First-principles data

Task: estimate the PBEsol result for the (110) surface of Ag₃Al₅ intermetallic (space group No. 123) (6.1 Å film) (remark: doubtful).
Answer: DOS within ~0.2 eV of EF 0.337 states/eV per atom

Task: estimate the PET-MAD-S 1.6 (machine-learned potential) result for Pd4Cu3In2 (space group C2/m).
Answer: V/N 15 Å3/atom

Q: What does HSE06 give for the (010) surface of Ni₃CuSn₃ intermetallic (space group No. 8) (10.1 Å film)?
A: The DOS within ~0.2 eV of EF is 0.470 states/eV per atom.

Task: estimate the HISS+SOC result for the potassium gold chloride K₅AuCl₄ (space group No. 12).
Answer: theoretical Eg (direct) 3.860 eV